{"formula": "Pt5ZnGe", "sg": "P4/mmm", "xc": "r2SCAN", "formation energy per atom [eV per atom]": -0.38}
{"formula": "ClFILa", "sg": "R3m, no. 160", "xc": "r2SCAN+rVV10", "formation energy per atom [eV per atom]": -3.06}
{"formula": "CaGa3Ni", "sg": "I4mm, no. 107", "xc": "r2SCAN", "formation energy per atom [eV per atom]": -0.48}
{"formula": "YGaTe2", "sg": "R-3m", "xc": "r2SCAN+rVV10", "formation energy per atom [eV per atom]": -1.06}
{"formula": "Bi2CdO2Se2", "sg": "P42/nmc, no. 137", "xc": "r2SCAN", "formation energy per atom [eV per atom]": -0.95}
{"formula": "Au8Ca3In", "sg": "R3m, no. 160", "xc": "r2SCAN", "formation energy per atom [eV per atom]": -0.56}
{"formula": "Te4VZr", "sg": "P2/m, no. 10", "xc": "r2SCAN+rVV10", "formation energy per atom [eV per atom]": -0.73}
{"formula": "Cu4Zn5", "sg": "I4/mmm", "xc": "r2SCAN", "formation energy per atom [eV per atom]": -0.07}
{"formula": "La5Mg2Sn", "sg": "I4/mmm, no. 139", "xc": "r2SCAN", "formation energy per atom [eV per atom]": -0.25}
{"formula": "Cs2HgS2", "sg": "Pbam, no. 55", "xc": "r2SCAN+rVV10", "formation energy per atom [eV per atom]": -1.05}
{"formula": "Ni2Sc2Si", "sg": "Immm, no. 71", "xc": "r2SCAN", "formation energy per atom [eV per atom]": -0.72}
{"formula": "CdF8In2", "sg": "C2/m, no. 12", "xc": "r2SCAN", "formation energy per atom [eV per atom]": -2.68}
{"formula": "InNa2O12ScSi4", "sg": "C2, no. 5", "xc": "r2SCAN", "formation energy per atom [eV per atom]": -2.90}
{"formula": "Ir2K3MgO9", "sg": "P63/mmc, no. 194", "xc": "r2SCAN", "formation energy per atom [eV per atom]": -1.43}
{"formula": "La4PRhSe2", "sg": "P2/m, no. 10", "xc": "r2SCAN+rVV10", "formation energy per atom [eV per atom]": -1.75}
{"formula": "H2BOF3·H2O", "sg": "P21/c, no. 14", "xc": "r2SCAN+rVV10", "formation energy per atom [eV per atom]": -1.93}
{"formula": "CoGaPt6", "sg": "P4/mmm, no. 123", "xc": "r2SCAN", "formation energy per atom [eV per atom]": -0.28}
{"formula": "barium metasilicate", "sg": "P-1, no. 2", "xc": "r2SCAN", "formation energy per atom [eV per atom]": -3.21, "observed": "BaSiO3 (P212121): formation enthalpy -1623.6 kJ/mol (298 K)"}
{"formula": "FePt2", "sg": "C2/m, no. 12", "xc": "r2SCAN", "formation energy per atom [eV per atom]": -0.24}
{"formula": "barium monoxide", "sg": "P63/mmc, no. 194", "xc": "r2SCAN", "formation energy per atom [eV per atom]": -2.75, "observed": "BaO (Fm-3m): formation enthalpy -132.3 kcal/mol, or -2.869 eV/atom (298 K)"}
{"formula": "AlGa4Mg2Sr", "sg": "R-3m, no. 166", "xc": "r2SCAN", "formation energy per atom [eV per atom]": -0.20}
{"formula": "MgNa2S4U", "sg": "P2/m, no. 10", "xc": "r2SCAN", "formation energy per atom [eV per atom]": -1.68}
{"formula": "CoGaSc4", "sg": "C2/c, no. 15", "xc": "r2SCAN", "formation energy per atom [eV per atom]": -0.31}
{"formula": "Br6LaLi2Na", "sg": "R3, no. 146", "xc": "r2SCAN+rVV10", "formation energy per atom [eV per atom]": -1.92}